Relaxed structures from a DFT study of interstitial H near the interface of HfO2/SiO2 on Si0.75Ge0.25(001) strained to Si

They can include metastable forms and reference structures, such as a clean host or a free molecule. Learned potentials proposed many of the starting structures, and made any amorphous part.

A periodic cell (Ge22H5Hf33O130Si100, charge +1), relaxed in r2SCAN:
290
Lattice="10.8885 0 0 0 10.8885 0 1.0626 -0.3853 38.1647" pbc="T T T"
O 2.841 2.777 0.097
O 8.309 8.146 0.144
Si 4.05 3.872 0.214
Si 9.478 9.278 0.192
Si 1.593 1.757 0.321
Si 2 7.064 0.283
Si 4.071 9.399 0.27
Si 7.206 6.986 0.394
Si 7.506 1.81 0.476
Si 9.146 3.581 0.478
Ge 2.828 0.066 1.534
Si 0.245 8.145 1.49
Si 8.519 0.061 1.627
Si 5.679 2.784 1.597
Si 3.074 5.516 1.631
Ge 5.588 8.188 1.621
Ge 8.304 5.396 1.728
Ge 0.066 2.76 1.76
Si 4.296 1.386 2.925
Ge 1.557 4.222 2.983
Si 9.809 6.799 2.95
Si 1.519 9.53 2.958
Ge 7.02 9.623 2.955
Si 6.913 4.099 3.124
Si 4.335 6.817 3.101
Si 9.766 1.301 3.169
Ge 2.93 2.745 4.342
Ge 8.403 8.17 4.335
Si 5.615 0.053 4.359
Si 8.341 2.72 4.415
Si 0.201 5.516 4.422
Si 2.91 8.21 4.357
Si 0.258 -0.04 4.46
Si 5.65 5.483 4.503
Si 6.98 1.37 5.744
Si 1.563 6.864 5.742
Si 4.284 9.563 5.75
Si 1.588 1.376 5.788
Si 4.257 4.112 5.769
Si 9.727 4.106 5.759
Si 7.042 6.841 5.81
Si 9.742 9.525 5.767
Ge 8.359 0.008 7.133
Ge 5.61 2.722 7.126
Si 11.078 2.733 7.133
Ge 2.905 5.489 7.143
Si 5.662 8.219 7.143
Si 2.963 0.049 7.152
Si 8.412 5.484 7.157
Ge 11.068 8.153 7.164
Si 9.737 1.375 8.526
Si 1.505 4.126 8.507
Ge 7.006 4.114 8.516
Si 4.303 6.856 8.511
Ge 1.565 9.579 8.533
Si 4.3 1.374 8.568
Si 9.716 6.81 8.593
Si 7.009 9.544 8.56
Si 2.886 2.769 9.835
Si 5.678 0.024 9.935
Si 11.041 0.006 9.917
Si 5.676 5.53 9.885
Si 11.082 5.455 9.944
Si 8.361 8.191 9.948
Ge 8.366 2.715 9.95
Ge 2.956 8.191 9.951
Si 4.095 4.341 11.113
Si 1.556 1.391 11.159
Si 9.713 4.11 11.294
Si 1.533 6.835 11.315
Si 6.998 6.837 11.312
Si 4.378 9.552 11.297
Si 7.055 1.291 11.381
Si 9.706 9.538 11.361
H 4.868 3.35 12.144
Ge 2.979 0.096 12.527
Ge 11.057 2.653 12.563
Ge 8.351 5.465 12.706
Si 2.928 5.581 12.721
Si 11.091 8.182 12.703
Si 8.362 -0.053 12.825
Ge 5.686 8.189 12.766
Si 5.891 2.487 13.027
Ge 1.585 4.05 13.891
Si 1.662 9.582 13.896
Si 9.788 1.301 14.087
Si 9.762 6.825 14.108
Si 4.286 1.238 14.184
Si 7.053 4.111 14.243
Si 4.249 6.896 14.197
Ge 7.048 9.495 14.376
Si 0.56 0.157 15.325
Si 2.655 2.499 15.272
Si 10.966 5.202 15.268
Si 8.775 2.945 15.384
Si 3.249 8.724 15.389
Si 5.83 5.742 15.49
Si 5.068 10.33 15.485
O 1.572 1.373 15.748
Si 8.266 7.809 15.654
O 9.889 4.072 15.838
O 7.061 6.737 15.891
H 0.858 5.825 16.356
O 3.058 3.317 16.603
O 8.214 2.166 16.698
O 11.198 10.227 16.721
O 2.453 8.602 16.841
H 5.314 -0.126 16.889
O 5.097 5.41 16.898
O 8.901 8.058 17.142
Si 1.272 9.341 17.713
O 6.484 3.547 18.006
Si 7.862 2.708 18.193
Si 2.594 3.368 18.16
O 10.042 5.894 18.156
O 1.072 3.965 18.259
Si 5.322 4.636 18.301
Si 9.783 7.477 18.393
O 11.21 8.239 18.407
O 2.686 1.877 18.744
O 9.228 3.463 18.674
O 3.839 4.196 18.819
Si 10.507 4.483 18.84
O 1.979 10.249 18.841
O 7.421 1.505 19.145
O 5.972 5.554 19.457
Si 2.074 0.738 19.704
O 8.991 7.712 19.806
O 0.57 1.254 20.053
O 6.662 10.06 20.147
Si 7.527 0.533 20.427
O 10.73 4.746 20.401
O 9.127 0.255 20.579
O 2.938 0.553 21.044
Si 6.397 5.178 20.984
Si 10.386 1.02 21.219
O 7.838 4.513 21.24
Si 9.195 7.981 21.403
Hf 5.996 8.796 21.494
O 5.287 4.147 21.598
O 6.395 6.655 21.672
O 10.376 8.941 21.73
O 7.083 1.194 21.821
O 3.252 5.742 21.823
Hf 9.716 4.451 22.015
O 4.145 8.215 22.023
O 10.032 2.408 22.054
O 7.862 8.57 22.229
O 2.86 3.123 22.326
O 9.321 6.571 22.252
O 1.548 7.681 22.309
Si 3.89 4.352 22.357
O 11.029 0.264 22.5
Si 3.014 7.172 22.528
O 5.379 10.275 22.747
Hf 3.157 1.019 22.964
O 11.296 4.802 23.312
Hf 0.692 9.217 23.285
Hf 7.583 6.635 23.509
O 2.581 9.939 23.451
Hf 6.58 0.837 23.713
O 4.908 1.951 23.754
O 1.589 1.798 23.892
O 3.839 4.589 24.012
O 6.472 5.002 23.977
Hf 10.435 1.523 24.127
O 8.862 4.853 24.113
O 8.409 1.973 24.168
O 3.349 7.198 24.203
O 5.877 7.612 24.195
Hf 1.847 3.813 24.34
Hf 4.432 9.186 24.299
O 11.464 7.813 24.82
Hf 10.432 6.019 24.903
O 10.635 10.585 24.896
O 8.735 7.444 24.956
Hf 5.038 5.913 25.143
O 6.218 10.134 25.06
O 3.714 0.324 25.214
Hf 7.501 3.596 25.175
O 11 3.059 25.419
O 1.382 5.465 25.632
O 6.584 1.658 25.715
Hf 4.544 2.189 25.891
O 2.717 2.995 26.061
O 5.587 4 26.085
Hf 2.155 7.303 26.173
O 3.714 8.759 26.196
O 6.7 6.258 26.478
O 3.76 6.011 26.668
O 8.6 9.756 26.687
O 9.79 5.979 26.774
Hf 6.815 -0.263 26.927
O 1.452 0.761 27.009
Hf 8.296 7.574 26.951
O 1.277 9.104 27.029
Hf 10.518 10.406 26.952
O 7.995 3.743 27.066
Hf 3.015 10.46 27.067
O 9.921 1.439 27.191
Hf 0.935 2.7 27.32
O 4.689 0.87 27.513
O 6.495 8.794 27.719
Hf 6.507 4.901 28.05
O 1.941 6.887 28.232
O 9.97 7.929 28.184
O 7.265 1.115 28.356
O 10.387 3.897 28.364
Hf 8.873 2.48 28.537
O 2.239 3.773 28.48
O 4.903 3.646 28.603
Hf 3.375 5.455 28.651
O 8.019 6.158 28.708
Hf 9.951 5.838 28.913
O 5.221 6.368 29.007
O 2.765 9.705 29.025
O 10.616 10.319 29.035
Hf 0.831 8.496 29.137
Hf 5.595 1.865 29.362
O 0.92 1.85 29.507
Hf 5.763 8.307 29.549
O 7.294 3.454 29.561
O 5.405 10.462 29.815
O 3.727 1.489 30.057
O 11.065 6.922 30.277
O 9.273 1.866 30.434
Hf 2.353 2.95 30.359
O 2.904 5.095 30.539
O 7.38 8.186 30.528
Hf 10.895 0.474 30.744
Hf 3.604 10.344 30.676
O 9.531 4.652 30.895
O 4.397 8.45 31.047
O 0.916 9.347 31.046
O 5.847 2.488 31.396
Hf 7.923 3.227 31.55
O 1.943 0.843 31.76
O 1.049 3.674 31.809
Si 10.571 4.489 32.111
Si 7.705 8.39 32.096
O 3.495 3.363 32.231
O 7.068 4.913 32.228
Hf 11.157 7.852 32.294
O 9.875 0.077 32.436
O 2.386 7.197 32.419
O 9.165 7.83 32.37
O 7.453 9.938 32.468
Hf 2.507 5.169 32.611
Si 4.827 2.585 32.668
O 7.801 1.693 32.793
O 11.227 5.798 32.782
O 6.491 7.576 32.912
O 3.209 9.822 32.858
Si 8.401 0.231 33.075
Si 2.745 0.46 33.146
O 4.258 1.104 33.051
O 4.716 5.926 33.096
Hf 4.048 7.936 33.112
O 9.749 3.571 33.212
Si 6.365 5.923 33.239
O 5.436 3.308 34.001
O 11.199 8.705 34.09
O 1.92 0.767 34.465
O 2.427 5.171 34.579
O 8.255 0.046 34.702
O 7.177 5.823 34.656
Si 9.97 3.42 34.868
O 3.41 7.588 34.976
O 11.497 2.873 35.215
O 8.782 2.492 35.421
O 9.631 4.898 35.419
O 9.254 7.456 35.403
O 3.48 2.532 35.491
Si 5.107 2.786 35.523
Si 10.755 8.121 35.514
Si 1.947 1.953 35.577
Si 8.483 6.045 35.604
Si 2.431 6.426 35.591
Si 7.797 1.225 35.703
O 6.185 1.554 35.672
O 11.816 6.961 35.895
O 5.44 3.784 36.778
O 10.809 9.202 36.766
O 1.849 1.266 37.047
O 2.845 5.852 37.066
O 7.869 5.972 37.112
O 8.117 0.758 37.213
H 5.79 9.589 37.233
H 10.721 3.643 37.336
O 4.016 7.918 37.971

A periodic cell (Ge22H5Hf33O130Si100, charge +1), relaxed in r2SCAN:
290
Lattice="10.8885 0 0 0 10.8885 0 1.0626 -0.3853 38.1647" pbc="T T T"
O 2.855 2.766 0.099
O 8.328 8.137 0.147
Si 4.062 3.863 0.207
Si 9.493 9.273 0.183
Si 1.604 1.749 0.313
Si 2.016 7.055 0.271
Si 4.091 9.389 0.26
Si 7.225 6.977 0.388
Si 7.518 1.804 0.464
Si 9.161 3.575 0.464
Ge 2.845 0.053 1.532
Si 0.267 8.141 1.488
Si 8.532 0.058 1.621
Si 5.697 2.776 1.599
Si 3.084 5.508 1.63
Ge 5.605 8.181 1.624
Ge 8.327 5.384 1.73
Ge 0.075 2.755 1.757
Si 4.313 1.372 2.918
Si 9.835 6.79 2.943
Ge 7.041 9.618 2.945
Ge 1.57 4.208 2.972
Si 1.533 9.525 2.96
Si 6.928 4.096 3.124
Si 4.347 6.81 3.098
Si 9.778 1.295 3.164
Ge 2.942 2.729 4.338
Ge 8.427 8.164 4.329
Si 5.631 0.032 4.367
Si 8.357 2.719 4.42
Si 0.228 5.504 4.433
Si 2.926 8.204 4.371
Si 0.273 -0.043 4.466
Si 5.661 5.478 4.508
Si 6.994 1.359 5.732
Si 1.605 1.368 5.793
Si 4.252 4.108 5.757
Si 9.755 4.093 5.762
Si 7.056 6.85 5.796
Si 1.587 6.857 5.754
Si 4.299 9.547 5.767
Si 9.756 9.517 5.762
Ge 8.367 -0.003 7.134
Ge 5.597 2.705 7.111
Si 8.432 5.498 7.136
Si 2.984 0.041 7.174
Si 0.23 2.735 7.152
Ge 2.941 5.484 7.192
Ge 11.083 8.144 7.184
Si 5.674 8.184 7.181
Ge 7.042 4.083 8.428
Si 9.783 1.339 8.502
Si 1.538 4.116 8.549
Ge 1.617 9.533 8.543
Si 4.294 1.385 8.594
Si 4.399 6.766 8.57
Si 9.718 6.809 8.606
Si 7.01 9.552 8.563
Si 5.69 0.045 9.943
Si 11.063 -0.025 9.931
Ge 8.385 2.682 9.915
Si 2.921 2.798 9.905
Si 8.358 8.212 9.948
Si 11.087 5.457 9.959
Ge 3.022 8.127 9.996
Si 5.857 5.238 10.224
H 6.805 4.286 11.019
Si 1.526 1.414 11.142
Si 9.651 4.149 11.274
Si 1.532 6.828 11.343
Si 4.358 9.599 11.305
Si 6.982 1.39 11.39
Si 4.199 4.102 11.425
Si 6.993 6.934 11.355
Si 9.676 9.569 11.369
Ge 2.934 0.139 12.54
Ge 11.015 2.686 12.555
Ge 8.329 5.535 12.747
Si 2.914 5.559 12.748
Si 11.075 8.207 12.704
Si 8.306 0.013 12.812
Si 5.62 2.751 12.791
Ge 5.656 8.257 12.802
Ge 1.519 4.076 13.914
Si 1.636 9.608 13.89
Si 4.284 1.333 14.117
Si 9.751 1.335 14.078
Si 9.761 6.868 14.129
Si 6.962 4.128 14.169
Si 4.217 6.925 14.202
Ge 7.022 9.566 14.396
Si 0.526 0.179 15.324
Si 2.618 2.508 15.258
Si 8.685 2.982 15.346
Si 10.911 5.218 15.294
Si 3.236 8.773 15.385
Si 5.822 5.771 15.476
Si 5.032 10.43 15.46
Si 8.245 7.851 15.66
O 1.544 1.381 15.759
O 9.782 4.12 15.822
O 7.043 6.777 15.886
H 0.814 5.797 16.395
O 3.038 3.321 16.59
O 8.141 2.199 16.666
O 11.159 10.237 16.714
O 2.436 8.639 16.835
H 5.255 -0.02 16.866
O 5.095 5.428 16.889
O 8.875 8.085 17.154
Si 1.245 9.36 17.703
O 6.445 3.552 18.044
Si 2.57 3.386 18.144
Si 7.828 2.717 18.176
O 1.041 3.97 18.241
O 10.009 5.906 18.163
Si 5.293 4.66 18.295
Si 9.762 7.492 18.393
O 11.194 8.248 18.4
O 2.672 1.903 18.747
O 9.2 3.466 18.654
O 3.802 4.232 18.803
Si 10.477 4.487 18.826
O 1.944 10.273 18.834
O 7.418 1.497 19.124
O 5.939 5.58 19.457
Si 2.053 0.76 19.695
O 8.977 7.726 19.811
O 11.44 1.279 20.051
O 6.654 10.062 20.14
Si 7.515 0.539 20.414
O 10.707 4.737 20.39
O 9.115 0.259 20.583
O 2.919 0.562 21.035
Si 6.379 5.187 20.973
Si 10.373 1.029 21.216
O 7.822 4.523 21.23
Si 9.18 7.987 21.406
Hf 5.987 8.796 21.481
O 5.273 4.152 21.59
O 6.38 6.658 21.675
O 10.358 8.948 21.74
O 7.064 1.203 21.806
O 3.239 5.747 21.82
Hf 9.699 4.456 22.005
O 4.137 8.219 22.036
O 10.015 2.412 22.059
O 7.845 8.574 22.231
O 2.844 3.129 22.321
Si 3.878 4.355 22.349
O 9.308 6.575 22.253
O 1.538 7.688 22.305
O 11.024 0.272 22.494
Si 3.001 7.175 22.527
O 5.372 10.274 22.736
Hf 3.141 1.023 22.951
O 11.282 4.806 23.305
Hf 0.683 9.224 23.283
O 2.572 9.945 23.446
Hf 7.568 6.633 23.506
Hf 6.568 0.84 23.697
O 4.894 1.951 23.745
O 1.579 1.802 23.889
O 3.829 4.59 24.006
O 6.459 4.999 23.975
Hf 10.423 1.527 24.119
O 8.849 4.853 24.111
O 8.397 1.972 24.164
O 3.334 7.197 24.202
O 5.865 7.608 24.202
Hf 1.835 3.817 24.33
Hf 4.424 9.185 24.288
O 11.453 7.816 24.816
Hf 10.421 6.022 24.893
O 10.627 10.589 24.891
O 8.724 7.445 24.952
O 6.21 10.135 25.048
Hf 5.026 5.911 25.141
O 3.706 0.324 25.213
Hf 7.49 3.595 25.17
O 10.989 3.063 25.414
O 1.37 5.468 25.625
O 6.571 1.658 25.706
Hf 4.532 2.188 25.88
O 2.706 2.998 26.054
O 5.576 4 26.087
Hf 2.145 7.305 26.165
O 3.705 8.76 26.188
O 6.692 6.255 26.477
O 3.749 6.011 26.665
O 8.593 9.756 26.681
O 9.781 5.979 26.768
Hf 6.808 -0.262 26.914
Hf 8.288 7.573 26.944
Hf 10.511 10.406 26.944
O 1.445 0.762 27.006
O 1.269 9.105 27.024
O 7.986 3.741 27.062
Hf 3.009 10.461 27.06
O 9.915 1.439 27.185
Hf 0.928 2.702 27.309
O 4.68 0.875 27.509
O 6.488 8.795 27.711
Hf 6.499 4.9 28.046
O 1.93 6.886 28.227
O 9.962 7.928 28.179
O 7.257 1.115 28.347
O 10.38 3.896 28.359
Hf 8.866 2.478 28.529
O 2.232 3.774 28.475
O 4.894 3.648 28.608
Hf 3.367 5.457 28.644
O 8.012 6.154 28.706
Hf 9.945 5.838 28.904
O 5.213 6.37 29.003
O 2.76 9.701 29.019
O 10.61 10.318 29.029
Hf 0.824 8.496 29.129
Hf 5.589 1.863 29.353
O 0.916 1.85 29.505
Hf 5.76 8.307 29.541
O 7.288 3.451 29.558
O 5.398 10.458 29.809
O 3.723 1.486 30.056
O 11.057 6.922 30.273
O 9.266 1.862 30.429
Hf 2.351 2.949 30.351
O 2.897 5.096 30.536
O 7.377 8.186 30.522
Hf 10.89 0.473 30.736
Hf 3.597 10.34 30.668
O 9.527 4.646 30.893
O 4.395 8.447 31.044
O 0.915 9.345 31.04
O 5.846 2.481 31.392
Hf 7.92 3.222 31.542
O 1.94 0.838 31.758
O 1.049 3.67 31.805
Si 10.569 4.485 32.106
Si 7.702 8.39 32.09
O 3.495 3.362 32.225
O 7.069 4.909 32.228
Hf 11.154 7.848 32.282
O 9.874 0.075 32.432
O 2.383 7.194 32.414
O 9.162 7.83 32.368
O 7.45 9.938 32.462
Hf 2.504 5.166 32.602
Si 4.826 2.582 32.662
O 7.8 1.693 32.795
O 11.224 5.794 32.777
O 6.491 7.574 32.908
O 3.21 9.819 32.856
Si 8.4 0.229 33.069
Si 2.744 0.457 33.141
O 4.256 1.104 33.053
O 4.717 5.924 33.094
Hf 4.048 7.933 33.102
O 9.753 3.565 33.209
Si 6.366 5.921 33.235
O 5.436 3.305 33.996
O 11.203 8.699 34.083
O 1.922 0.763 34.464
O 2.426 5.165 34.573
O 8.258 0.04 34.697
O 7.178 5.824 34.654
Si 9.973 3.415 34.862
O 3.411 7.585 34.972
O 11.5 2.868 35.215
O 8.788 2.487 35.422
O 9.634 4.892 35.416
O 9.259 7.452 35.403
O 3.484 2.529 35.493
Si 5.11 2.781 35.515
Si 10.761 8.115 35.506
Si 1.951 1.949 35.572
Si 8.487 6.041 35.597
Si 2.435 6.421 35.582
Si 7.8 1.219 35.695
O 6.188 1.55 35.668
O 11.82 6.956 35.895
O 5.447 3.777 36.774
O 10.818 9.197 36.759
O 1.857 1.261 37.044
O 2.851 5.845 37.058
O 7.88 5.966 37.111
O 8.118 0.75 37.207
H 5.808 9.58 37.224
H 10.74 3.648 37.328
O 4.042 7.902 37.964

A periodic cell (Ge22H5Hf33O130Si100, charge +1), relaxed in r2SCAN:
290
Lattice="10.8885 0 0 0 10.8885 0 1.0626 -0.3853 38.1647" pbc="T T T"
O 2.847 2.765 0.093
O 8.315 8.135 0.142
Si 4.055 3.861 0.212
Si 9.482 9.269 0.191
Si 1.597 1.748 0.317
Si 2.004 7.054 0.28
Si 4.075 9.389 0.267
Si 7.21 6.977 0.392
Si 7.51 1.801 0.472
Si 9.15 3.571 0.474
Ge 2.831 0.055 1.529
Si 0.25 8.135 1.487
Si 8.522 0.052 1.623
Si 5.684 2.772 1.596
Si 3.079 5.505 1.626
Ge 5.591 8.177 1.618
Ge 8.307 5.386 1.724
Ge 0.07 2.751 1.756
Si 4.301 1.37 2.921
Si 9.815 6.787 2.947
Ge 1.565 4.208 2.978
Si 1.524 9.519 2.956
Ge 7.026 9.611 2.951
Si 6.921 4.087 3.123
Si 4.34 6.804 3.098
Si 9.771 1.29 3.165
Ge 2.936 2.731 4.337
Ge 8.408 8.159 4.33
Si 5.618 0.035 4.355
Si 8.349 2.709 4.414
Si 0.211 5.503 4.415
Si 2.914 8.195 4.354
Si 5.656 5.47 4.5
Si 0.262 10.838 4.457
Si 6.981 1.357 5.736
Si 1.566 6.852 5.74
Si 4.292 9.54 5.748
Si 1.594 1.364 5.786
Si 4.26 4.101 5.764
Si 9.746 4.09 5.755
Si 7.048 6.829 5.805
Si 9.743 9.515 5.762
Si 2.965 0.026 7.142
Ge 8.358 -0.003 7.127
Si 0.21 2.724 7.142
Ge 5.611 2.709 7.119
Ge 2.908 5.477 7.139
Si 8.433 5.476 7.14
Si 5.663 8.19 7.149
Ge 11.069 8.142 7.159
Si 9.748 1.357 8.514
Si 1.534 4.114 8.524
Ge 7.04 4.092 8.488
Si 4.316 6.811 8.522
Ge 1.576 9.555 8.53
Si 4.306 1.345 8.556
Si 9.725 6.796 8.593
Si 7.012 9.526 8.552
Si 2.902 2.741 9.847
Si 5.694 0.016 9.926
Si 11.038 -0.016 9.903
Ge 8.372 2.686 9.937
Si 11.085 5.435 9.947
Si 5.695 5.476 9.876
Ge 2.982 8.175 9.948
Si 8.356 8.175 9.943
Si 1.54 1.374 11.146
Si 4.505 3.895 11.136
Si 9.688 4.112 11.285
Si 6.983 6.822 11.302
Si 1.511 6.859 11.302
Si 4.369 9.567 11.292
Si 7.024 1.316 11.384
Si 9.683 9.545 11.353
H 3.902 5.061 12.084
Ge 2.952 0.1 12.522
Ge 11.033 2.65 12.539
Ge 8.33 5.471 12.706
Si 11.07 8.203 12.702
Si 8.338 -0.035 12.81
Si 5.699 2.684 12.781
Ge 5.669 8.197 12.753
Si 2.753 5.757 12.937
Ge 1.527 4.036 13.916
Si 1.634 9.607 13.9
Si 4.278 1.329 14.086
Si 9.754 1.321 14.083
Si 9.733 6.848 14.094
Si 6.968 4.111 14.172
Si 4.24 6.998 14.278
Ge 7.027 9.518 14.367
Si 0.529 0.182 15.326
Si 2.65 2.502 15.266
Si 8.682 2.958 15.345
Si 10.891 5.206 15.265
Si 3.248 8.838 15.415
Si 5.069 10.452 15.434
Si 5.818 5.751 15.485
O 1.567 1.377 15.745
Si 8.245 7.825 15.651
O 9.783 4.1 15.807
O 7.059 6.731 15.886
H 0.796 5.803 16.357
O 3.063 3.313 16.598
O 8.151 2.178 16.672
O 11.167 10.255 16.726
H 5.332 0.017 16.828
O 5.09 5.412 16.894
O 2.459 8.681 16.863
O 8.886 8.068 17.136
Si 1.245 9.377 17.722
O 6.459 3.551 18.029
Si 7.838 2.711 18.179
Si 2.579 3.38 18.151
O 1.053 3.972 18.233
O 10.022 5.9 18.158
Si 5.303 4.649 18.304
Si 9.769 7.485 18.387
O 11.198 8.244 18.388
O 9.213 3.46 18.646
O 2.672 1.894 18.747
O 3.814 4.219 18.814
Si 10.488 4.482 18.827
O 1.926 10.276 18.87
O 7.415 1.502 19.133
O 5.95 5.572 19.458
Si 2.052 0.769 19.718
O 8.983 7.727 19.802
O 11.445 1.304 20.071
O 6.657 10.066 20.146
Si 7.518 0.541 20.423
O 10.716 4.73 20.389
O 9.121 0.269 20.58
Si 6.387 5.189 20.98
O 2.925 0.573 21.05
Si 10.371 1.04 21.228
O 7.829 4.524 21.231
Si 9.188 7.992 21.4
Hf 5.99 8.804 21.492
O 5.279 4.157 21.596
O 6.388 6.665 21.672
O 10.369 8.951 21.727
O 7.072 1.204 21.816
O 3.245 5.752 21.822
Hf 9.707 4.463 22.011
O 4.138 8.225 22.026
O 10.012 2.42 22.072
O 9.313 6.581 22.246
O 7.855 8.58 22.228
O 2.851 3.134 22.33
O 1.541 7.691 22.308
Si 3.883 4.362 22.357
O 11.015 0.275 22.504
Si 3.006 7.181 22.527
O 5.372 10.283 22.744
Hf 3.148 1.03 22.97
O 11.289 4.814 23.308
Hf 0.683 9.227 23.284
Hf 7.577 6.643 23.507
O 2.572 9.948 23.451
Hf 6.571 0.846 23.71
O 4.901 1.962 23.755
O 1.578 1.807 23.892
O 3.832 4.601 24.011
O 6.465 5.01 23.974
Hf 10.424 1.531 24.134
O 8.855 4.86 24.11
O 8.399 1.977 24.172
O 3.341 7.207 24.202
O 5.871 7.62 24.195
Hf 1.839 3.823 24.337
Hf 4.425 9.193 24.295
O 11.457 7.82 24.818
Hf 10.425 6.026 24.901
O 10.629 10.59 24.897
O 8.73 7.45 24.954
Hf 5.033 5.921 25.142
O 6.212 10.142 25.056
O 3.707 0.333 25.213
Hf 7.493 3.603 25.173
O 10.992 3.072 25.419
O 1.376 5.474 25.63
O 6.575 1.665 25.716
Hf 4.538 2.196 25.894
O 2.71 3.003 26.058
O 5.58 4.009 26.083
Hf 2.149 7.311 26.17
O 3.709 8.767 26.193
O 6.696 6.262 26.477
O 3.754 6.019 26.666
O 8.594 9.76 26.686
O 9.784 5.984 26.773
Hf 6.808 -0.259 26.924
O 1.446 0.767 27.006
Hf 8.291 7.579 26.95
O 1.271 9.109 27.028
Hf 10.512 10.409 26.951
O 7.99 3.748 27.064
Hf 3.009 10.466 27.067
O 9.915 1.444 27.184
Hf 0.93 2.706 27.317
O 4.684 0.873 27.512
O 6.49 8.797 27.716
Hf 6.502 4.905 28.048
O 1.936 6.892 28.23
O 9.965 7.934 28.183
O 7.261 1.118 28.354
O 10.382 3.901 28.362
Hf 8.869 2.483 28.534
O 2.235 3.778 28.477
O 4.899 3.646 28.598
Hf 3.369 5.46 28.648
O 8.014 6.161 28.707
Hf 9.946 5.842 28.912
O 5.216 6.37 29.005
O 2.76 9.71 29.024
O 10.611 10.323 29.033
Hf 0.826 8.5 29.136
Hf 5.592 1.867 29.36
O 0.917 1.854 29.504
Hf 5.76 8.309 29.547
O 7.291 3.457 29.559
O 5.402 10.463 29.812
O 3.724 1.491 30.055
O 11.061 6.924 30.275
O 9.269 1.869 30.431
Hf 2.351 2.953 30.355
O 2.902 5.098 30.537
O 7.377 8.187 30.526
Hf 10.892 0.478 30.741
Hf 3.601 10.346 30.674
O 9.528 4.654 30.893
O 4.394 8.451 31.045
O 0.912 9.349 31.044
O 5.845 2.489 31.393
Hf 7.921 3.229 31.548
O 1.941 0.843 31.758
O 1.047 3.675 31.806
Si 10.568 4.49 32.109
Si 7.702 8.391 32.094
O 3.493 3.365 32.228
O 7.066 4.914 32.226
Hf 11.154 7.853 32.291
O 9.873 0.079 32.433
O 2.383 7.198 32.416
O 9.162 7.831 32.368
O 7.45 9.94 32.463
Hf 2.504 5.17 32.608
Si 4.825 2.586 32.666
O 7.798 1.694 32.791
O 11.224 5.798 32.78
O 6.489 7.577 32.91
O 3.207 9.823 32.856
O 4.256 1.104 33.047
Si 8.398 0.232 33.072
Si 2.743 0.461 33.143
O 4.714 5.927 33.094
Hf 4.046 7.936 33.11
O 9.748 3.569 33.209
Si 6.363 5.924 33.237
O 5.435 3.307 33.999
O 11.197 8.704 34.089
O 1.919 0.766 34.463
O 2.425 5.169 34.575
O 8.255 0.044 34.698
O 7.176 5.823 34.654
Si 9.969 3.418 34.865
O 3.408 7.586 34.974
O 11.496 2.871 35.213
O 8.782 2.489 35.419
O 9.63 4.895 35.416
O 9.253 7.453 35.401
O 3.48 2.53 35.489
Si 5.107 2.782 35.52
Si 10.755 8.118 35.513
Si 1.947 1.951 35.575
Si 8.482 6.043 35.602
Si 2.43 6.423 35.589
Si 7.796 1.221 35.7
O 6.184 1.55 35.667
O 11.815 6.957 35.893
O 5.443 3.777 36.777
O 10.81 9.197 36.765
O 1.851 1.262 37.044
O 2.844 5.845 37.062
O 7.869 5.966 37.11
O 8.117 0.752 37.209
H 5.795 9.579 37.231
H 10.724 3.635 37.332
O 4.021 7.907 37.967
